DFT (PBEsol) run on (2×1)-reconstructed Si(001) with all other surface sites left bare, band of the Ge-Cl stretch of Cl bonded to Ge (one mode per cell) at the reacting site before the step Cl* + H* → HCl(g) (at neighbouring atoms of two dimers in one row (Ge-Cl and Ge-H)), 2.4 nm² supercell (remark: not checked against measurements) finished: infrared intensity per cell for polarization perpendicular to the surface = 16 km/mol
r2SCAN+rVV10 run on α-cristobalite SiO2(101) with 4.9 single silanols per nm², band of the Si-O stretch of O bonded to Hf and Si (mixed with the Hf-O stretch of O bonded to Hf and Si; motion of the slab's own bonds; one mode per cell) at the reacting site after the step O-HfCl3* + H2S → O-HfCl2(SH)* + HCl (earlier: HfCl4 binds at O-H and loses Cl as HCl), 1.6 nm² cell (remark: not checked against measurements; the product may have lower forms) finished: infrared intensity per cell for polarization perpendicular to the surface = 300 km/mol